Simulation summary

AlGaSc2 in No. 225; LDA; density of states within about 0.2 eV of the Fermi level 0.411 states/eV per atom
Ag2CuCoCa4N2 in No. 139; BEEF-vdW; density of states within about 0.2 eV of the Fermi level 0.460 states/eV per atom; spin polarisation near the Fermi level -28.64 %; largest spin moment on one atom 1.452 μB
NbSi3C4 in No. 160; OFR2; density of states within about 0.2 eV of the Fermi level 0.378 states/eV per atom
GaPt2Zn in No. 139; PBEsol; density of states within about 0.2 eV of the Fermi level 0.220 states/eV per atom; mean Fermi velocity 10.88 10⁵ m/s; Drude plasma energy (mean over directions) 7.297 eV; Drude plasma energy (in the basal plane) 5.976 eV; Drude plasma energy (along c) 9.398 eV; resistivity times mean free path, ρλ (mean over directions) 11.07 10⁻¹⁶ Ω m²
indium monosulfide in No. 225; MS-B86bl; density of states within about 0.2 eV of the Fermi level 0.471 states/eV per atom; mean Fermi velocity 8.001 10⁵ m/s
Sc2TeS in No. 166; HSE06; density of states within about 0.2 eV of the Fermi level 0.301 states/eV per atom; mean Fermi velocity 3.375 10⁵ m/s
AlNbMn in No. 194, using the TiNbAl cell parameters; PBEsol+SOC (remark: doubtful); density of states within about 0.2 eV of the Fermi level 0.761 states/eV per atom
CdCu2Zr in No. 225; PBEsol; density of states within about 0.2 eV of the Fermi level 0.356 states/eV per atom; mean Fermi velocity 5.503 10⁵ m/s
Mo3Ti2Nb4 in No. 164; PBEsol; density of states within about 0.2 eV of the Fermi level 1.154 states/eV per atom; shear modulus (Hill average) 47.88 GPa; Young's modulus (Hill average) 132.8 GPa; elastic constant C11 250.6 GPa; elastic constant C12 157.5 GPa; elastic constant C13 169.6 GPa
MoWTaC3 in No. 146; vdW-DF2; density of states within about 0.2 eV of the Fermi level 0.516 states/eV per atom
Ga2CuAg in No. 25; WC; density of states within about 0.2 eV of the Fermi level 0.270 states/eV per atom; mean Fermi velocity 8.679 10⁵ m/s
AuZr2Hf in No. 123; WC+SOC; density of states within about 0.2 eV of the Fermi level 0.793 states/eV per atom; mean Fermi velocity 2.503 10⁵ m/s